crystal & space group & case & theory & remark & result \\
\hline
gaseous Mo(OAc)3 & - & name: tris(acetato)molybdenum & binary-encounter-Bethe (BEB) theory on Hartree-Fock orbitals with an ωB97M-V threshold & not checked against measurements; Hartree-Fock's electronic state may differ from DFT's & electron collisional ionisation rate coefficient in a Maxwellian plasma with kT_e = 2 eV 2.8e-16 m³/s; electron collisional ionisation rate coefficient in a Maxwellian plasma with kT_e = 3 eV 2.6e-15 m³/s; electron collisional ionisation rate coefficient in a Maxwellian plasma with kT_e = 5 eV 2e-14 m³/s; electron collisional ionisation rate coefficient in a Maxwellian plasma with kT_e = 10 eV 1.3e-13 m³/s \\
layered hexagonal AlN co-doped with 25 cat% Mg and 12.5 cat% Ta, held flat & - & epitaxially strained to the (0001) plane of the wurtzite phase at 0% biaxial strain, single Al30Mg12Ta6N48 SQS & PBEsol & not checked against measurements & total energy difference with respect to the wurtzite-phase film 195.8 meV per formula unit \\
LaLuO3 in its perovskite form & - & epitaxial (001) film, -3% in-plane biaxial strain, P21/m symmetry, axes apc ≤ bpc & PBEsol & the same calculation in r2SCAN+rVV10 missed its lab check; r2SCAN+rVV10 missed a lab check of how strain shifts anatase's soft mode & soft-mode frequency along the a axis 136 cm⁻¹; soft-mode frequency along the b axis 64 cm⁻¹; soft phonon frequency for polarization along c 68 cm⁻¹; soft-mode share of the a-axis lattice permittivity 0.17; relative weight of the soft mode in the phonon part of the permittivity (E ∥ b) 0.42; fraction of the c-axis ionic permittivity due to the soft mode 0.27 \\
Si & Fd-3m & ordered alloy with Bi on 1 of 16 Si sites, neutral Si15Bi cell of symmetry F-43m, in tension along [111], other stresses relaxed & r²SCAN & on a coarse k-mesh that may miss the band edges & HOMO–LUMO gap at the maximum r2SCAN stress (zero if the dopant introduces carriers) 0.00 eV \\
amorphous Si3N4 film surface with NH2 and NH site densities of 4.3 and 4.3 nm⁻², respectively & - & reaction N-H* + MoCl5 → N-MoCl4* + HCl at a full inhibitor layer of 1,2-ethanedithiol (bound by ethanedithiol + NH2* → C2H5S2* + NH3; 3.4 per nm²), 1.16 nm² supercell, gas pressure 10 Pa & transition-state theory on optB88-vdW//r2SCAN+rVV10 & not checked against measurements; its edge-sharing tetrahedra may be unusually reactive; one patch of a glass that a learned potential made; the reference layer relaxed to a lower form; the slab has a lower form; with estimated vibrations & log10(net TOF / s⁻¹) at 250 °C, without competing reactions -12.6; log10(net TOF / s⁻¹) at 400 °C, without competing reactions -10.2; log10(net TOF / s⁻¹) at 550 °C, without competing reactions -8.7 \\
the reaction PO* → O* + P* on Al/Rh-terminated RhAl(110) & - & - & r2SCAN+rVV10//rev-vdW-DF2 & the same calculation in rev-vdW-DF2 missed its lab check & reaction barrier measured from the adsorbed reactant 0.64 eV \\
O vacancy near the amorphous ZrO2/amorphous Al2O3 interface & - & at a depth of 1.1 Å in amorphous Al2O3 from interface 2, with 2 Al and 1 Zr nearest neighbors & r²SCAN & one site in one model; a metastable level in HSE06; the same calculation in HSE06 missed its lab check & E(+1/0) − EV, with EV of amorphous ZrO2 3.02 eV \\
wurtzite CoO(0001) with 5.7 bridging OH per nm² (a model of cobalt's native oxide) versus methylated amorphous SiO2 (a model of SiOCH), with 2.8 Si-CH3 and 1.4 OH per nm² & - & initial uptake of bis(ethylcyclopentadienyl)ruthenium after the inhibitor butanethiol (100 Pa; a full layer wherever it stays), precursor at 10 Pa & transition-state theory on r2SCAN+rVV10 (no better than guessing on published processes) & this method missed its lab check on sticking probabilities; first steps on ideal surfaces, not a film's selectivity; one patch of a glass that a learned potential made; the slab may have a lower form; this approach missed its lab check on selectivity; uptake on SiOCH may be too high; uptake on oxidised Co may be too low & decimal log of the ratio of uptake rates on oxidized Co and on SiOCH at 250 °C -43.9; decimal log of the ratio of uptake rates on oxidized Co and on SiOCH at 350 °C -37.7 \\
wurtzite AlN with Mg on 16.7% of the cation sites and Ti on 16.7% of the cation sites & - & (0001) film at -1% biaxial strain, one quasi-random Al32Mg8Ti8N48 cell, single domain & r2SCAN+rVV10 & - & electronic (clamped-ion) part of the piezoelectric coefficient e33 -0.61 C/m2; internal-strain term of e33 2.22 C/m2; clamped-ion elastic constant C33 418 GPa \\
amorphous GaZnO_x (Ga/Zn = 1/1) & - & O vacancy (charge +1; the missing O was bonded to 2 Ga and 1 Zn; nearest metals Ga at 1.5 Å, Ga at 2.0 Å, Zn at 2.1 Å, Ga at 3.3 Å and Ga at 3.4 Å) & r²SCAN & not checked against measurements; a learned potential made the glass; this form is never the stable one in HSE06 & rms width of the whole ESR spectrum from In, Ga and H hyperfine coupling 55.1 mT; standard deviation σ of the entire In, Ga and H hyperfine pattern in ESR after removing the nucleus with the largest contribution 2.3 mT; spin PR (fraction of the ~160-atom supercell) 0.045 \\
wz-Al0.67Sc0.33N with a cation-site B concentration of 8.33% & - & (0001) thin film under -3% biaxial strain, one quasirandom Al28Sc16B4N48 supercell & r²SCAN & the same calculation in r2SCAN+rVV10 missed its lab check & kt2 (electromechanical coupling) 6.9 % \\
beta-Ga2O3 & C2/m & interstitial Ar, in the lowest form on its migration path & r²SCAN & not checked against measurements & lowest principal value of the force dipole tensor at defect charge q = 0 (positive when it dilates the crystal) 13.8 eV; median of the three elastic dipole tensor eigenvalues for the defect with charge 0 (positive when the crystal tends to expand) 21.0 eV; largest principal value of the elastic dipole tensor in charge state 0 (positive for lattice expansion) 25.6 eV \\